First-principles data

Calculations on the reaction MoO2Cl2 → MoOCl2* + O* on Si(100)-(2×1), with one NH2 and one H on each dimer, and every NH2 on the same side of the row (1.18 nm² cell) with r²SCAN+rVV10 (remark: this method missed its lab check on barriers; an approximate top, which may be no true saddle; its electronic state is in doubt) yield a ΔE‡ (from the adsorbed state) of 0.67 eV and a transition-state energy referenced to the reactants at infinite separation of -0.56 eV.
Calculations on the reaction Co(C5H5)(CO)* + H2 → CoH(C5H5)(CO)* + H* (with that H on an atom that held the fragment) on amorphous Si3N4 with 4.3 NH2 and 4.3 NH per nm², carrying the product of CoCp(CO)2 → Co(C5H5)(CO)* + CO (1.16 nm² cell) with HSE06-D3(BJ)//r²SCAN+rVV10 (remark: not checked against measurements; a spin crossing wasn't calculated; from a constrained structure, not a true saddle; its edge-sharing tetrahedra may be unusually reactive; its electronic state is in doubt; one patch of a glass that a learned potential made; the precursor's own reaction is doubtful; the slab has a lower form) yield a ΔE‡ (from the adsorbed state) of 0.09 eV and a transition-state energy referenced to the reactants at infinite separation of -0.04 eV.
Calculations on the reaction CCTBA → Co2(CO)5(C6H10)* + CO* (CCTBA = dicobalt hexacarbonyl tert-butylacetylene) at a full inhibitor layer of butanethiol (bound by BuSH → C4H9S* + ½ H2; 5.6 per nm²) on clean TiN(100) (slab cell with a surface area of 1.78 nm²) with rev-vdW-DF2//r²SCAN+rVV10 (remark: not checked against measurements; from a constrained structure, not a true saddle; its electronic state is in doubt; the reference layer relaxed to a lower form) yield a ΔE‡ (from the adsorbed state) of 6.96 eV.
With ωB97M-V//r²SCAN+rVV10, we obtain for the reaction O-H* + Hf(OiPr)4 → O-Hf(OiPr)3* + iPrOH (Hf(OiPr)4 = tetraisopropoxohafnium) at a full inhibitor layer of bis(dimethylamino)dimethylsilane (bound by SiMe2(NMe2)2 + H* → SiC4H12N* + C2H7N; 1.7 per nm²), less one molecule per cell, on a-HfO₂ with an OH site density of 6.7 sites/nm² (slab cell with a surface area of 1.19 nm²) (remark: not checked against measurements; crowded by its periodic images; one patch of a glass that a learned potential made) a ΔE‡ (from the adsorbed state) of 0.36 eV.
Calculations on the reaction Ru(chd)(CO)3 → Ru(chd)(CO)2* + CO (Ru(chd)(CO)3 = tricarbonyl(1,3-cyclohexadiene)ruthenium) on disordered RuO₂ on Ru(0001) with an OH density of 3.8 nm⁻² (ruthenium native-oxide model) (slab cell with a surface area of 1.57 nm²) with optB88-vdW//r²SCAN+rVV10 (remark: r2SCAN+rVV10 missed its lab check on barriers; a lower, reacted state exists; a structure isn't fully relaxed; its electronic state is in doubt; one patch of a glass that a learned potential made; other bonds change too) yield a ΔE‡ (from the adsorbed state) of 0.88 eV.
With rev-vdW-DF2//r²SCAN+rVV10, we obtain for the reaction O-H* + Co(iPr-amd)2 → O-Co(iPr-amd)* + HiPr-amd (Co(iPr-amd)2 = bis(N,N'-diisopropylacetamidinato)cobalt) on a-SiO₂ with an OH site density of 4.1 sites/nm² (slab cell with a surface area of 1.45 nm²) (remark: r2SCAN+rVV10 missed its lab check on barriers; from a constrained structure, not a true saddle; one patch of a glass that a learned potential made; the slab has a lower form) a ΔE‡ (from the adsorbed state) of 0.60 eV and a transition-state energy referenced to the reactants at infinite separation of -0.75 eV.
With RPBE//r²SCAN+rVV10, we obtain for the reaction C2F3O2* + H2 → CF3COOH + H* at a full inhibitor layer of CF3COOH (bound by CF3COOH → C2O2F3* + ½ H2; 6.1 per nm²) on bare copper(111) (slab cell with a surface area of 1.48 nm²) (remark: r2SCAN+rVV10 missed its lab check on layers' densities and losses) a ΔE‡ (from the adsorbed state) of 0.46 eV, a transition-state energy referenced to the reactants at infinite separation of 1.04 eV, a ΔE_r for forming the adsorbed products from the non-interacting reactants of 0.12 eV, an overall energy change of reaction from isolated reactants to isolated products of -1.32 eV and a product desorption energy of -1.44 eV.
Calculations on the reaction Mo(NtBu)2(NMe2)* + H2 → MoH(NtBu)(NHtBu)(NMe2)* on amorphous WO3 with 4.1 OH per nm² (a model of tungsten's native oxide), carrying the product of O-H* + Mo(NtBu)2(NMe2)2 → O-Mo(NtBu)2(NMe2)* + HNMe2 (1.46 nm² cell) with optB88-vdW//r²SCAN+rVV10 (remark: not checked against measurements; one patch of a glass that a learned potential made; the precursor's own reaction is doubtful) yield a ΔE‡ (from the adsorbed state) of 1.68 eV, a transition-state energy referenced to the reactants at infinite separation of 1.55 eV and a ΔE_r for forming the adsorbed products from the non-interacting reactants of -0.09 eV.
Calculations on the reaction Hf(NEtMe)4 → Hf(NEtMe)3* + NEtMe* (Hf(NEtMe)4 = tetrakis(ethylmethylamido)hafnium) on (0001) surface of ruthenium with all fcc hollow sites occupied by hydrogen atoms (slab cell with a surface area of 1.01 nm²) with r²SCAN+rVV10 (remark: this method missed its lab check on barriers; a lower path may exist; crowded by its periodic images) yield a ΔE‡ (from the adsorbed state) of 1.21 eV and a transition-state energy referenced to the reactants at infinite separation of -0.05 eV.
Calculations on the reaction Ge-H* + MoOCl4 → Ge-Cl* + MoHOCl3 on Si0.5Ge0.5(100)-(2×1), with one H on each dimer atom (1.22 nm² cell) with HSE06-D3(BJ)//r²SCAN+rVV10 (remark: r2SCAN+rVV10 missed its lab check on barriers; an electron probably moves on adsorption; its electronic state is in doubt; one random arrangement of the alloy) yield a ΔE‡ (from the adsorbed state) of 0.79 eV.
Calculations on the reaction Ru(dmbd)(CO)2* + H2 → Ru(dmbd)(CO)(H2)* + CO on wurtzite CoO(0001) with 5.7 bridging OH per nm² (a model of cobalt's native oxide), carrying the product of Ru(dmbd)(CO)3 → Ru(dmbd)(CO)2* + CO (slab cell with a surface area of 1.40 nm²) with r²SCAN+rVV10 (remark: not checked against measurements; a higher saddle may lie on the way; a lower path may exist; other bonds change too; the ligand could probably leave far faster unaided) yield a ΔE‡ (from the adsorbed state) of 1.44 eV and a transition-state energy referenced to the reactants at infinite separation of 1.33 eV.
With r²SCAN+rVV10, we obtain for the reaction C5H13O2Si* + H2O → C5H14O3Si + H* at a full inhibitor layer of trimethoxy(propyl)silane (bound by Si(nPr)(OMe)3 → SiC5H13O2* + CH3O*; 1.3 per nm²) on clean C54-TiSi₂(001) (slab cell with a surface area of 1.57 nm²) (remark: this method missed its lab check on layers' densities and losses; a higher saddle may lie on the way; other bonds change too; the slab has a lower form) a ΔE‡ (from the adsorbed state) of 1.00 eV and a transition-state energy referenced to the reactants at infinite separation of 0.09 eV.